DFT results

According to PBEsol + Landauer transport, H at the Σ3 (111)[1-10] symmetric tilt grain boundary (coherent twin) in fcc Rh (interstitial, 3.2 solute atoms per nm²) (remark: the same calculation in r2SCAN missed its lab check on pure metals' clean boundaries; the solute hardly binds there; the solute's site lies off the boundary plane; may not be converged) has a specific resistance added to the clean boundary's of 0.0091 fΩ m², a specific resistance of 0.0871 fΩ m², a mean electron reflection probability of 16.1 % and a Landauer conductance per area of 1.845 ×10¹⁵ S/m².
According to r²SCAN + Landauer transport, O at the 86° (8 -9 1 5)/(4 -3 -1 -15) asymmetric GB in hcp Ru (most stable arrangement found, 7.72 solute atoms per nm²) (remark: this method missed its lab check on pure metals' clean boundaries; the solute changed the boundary's structure; a lower structure may exist) has a specific resistance added to the clean boundary's of 0.179 fΩ m², a specific resistance of 0.993 fΩ m², a mean electron reflection probability (incident from the (8 -9 1 5) grain) of 59.3 %, a mean electron reflection probability (incident from the (4 -3 -1 -15) grain) of 64.6 % and a Landauer conductance per area of 0.6241 ×10¹⁵ S/m².
At the LAK + Landauer transport level, fcc Cu asymmetric 52.2° Σ75 GB (3 -4 0)/(2 -11 10) with F segregation (most stable arrangement found, 4.17 solute atoms per nm²) (remark: the same calculation in r2SCAN missed its lab check on pure metals' clean boundaries; the solute changed the boundary's structure) shows a specific resistance added to the clean boundary's of 0.345 fΩ m², a specific resistance of 0.547 fΩ m², a mean electron reflection probability of 38.9 % and a Landauer conductance per area of 0.7122 ×10¹⁵ S/m².
According to r²SCAN + Landauer transport, F at the Σ3(110) twist GB in bcc Mo (interstitial solute, N/A = 2.37 nm⁻²) (remark: this method missed its lab check on pure metals' clean boundaries; may not be converged) has a specific resistance added to the clean boundary's of 0.302 fΩ m², a specific resistance of 1.06 fΩ m², a mean electron reflection probability of 55.1 % and a Landauer conductance per area of 0.5191 ×10¹⁵ S/m².
According to LAK + Landauer transport, S substituting for Ni at the Σ3 (111)[1-10] symmetric tilt grain boundary in CsCl-type NiAl (1.76 solute atoms per nm²) (remark: the same calculation in r2SCAN missed its lab check on pure metals' clean boundaries; may not be converged) has a specific resistance added to the clean boundary's of 0.476 fΩ m², a specific resistance of 1.19 fΩ m², a mean electron reflection probability of 56.3 % and a Landauer conductance per area of 0.4715 ×10¹⁵ S/m².
According to PBEsol + Landauer transport, Al segregated at the fcc Ir Σ5 (210)[001] symmetric tilt GB (replacing Ir, 6.05 solute atoms per nm²) (remark: the same calculation in r2SCAN missed its lab check on pure metals' clean boundaries; may not be converged) has a specific resistance added to the clean boundary's of 0.588 fΩ m², a specific resistance of 1.04 fΩ m², a mean electron reflection probability of 68.1 % and a Landauer conductance per area of 0.6576 ×10¹⁵ S/m².
According to LAK + Landauer transport, P substituting for Al at the Σ5 (310)[001] symmetric tilt grain boundary in CsCl-type RuAl (1.18 solute atoms per nm²) (remark: the same calculation in r2SCAN missed its lab check on pure metals' clean boundaries; may not be converged) has a specific resistance added to the clean boundary's of 0.070 fΩ m², a specific resistance of 2.64 fΩ m², a mean electron reflection probability of 77.4 % and a Landauer conductance per area of 0.2935 ×10¹⁵ S/m².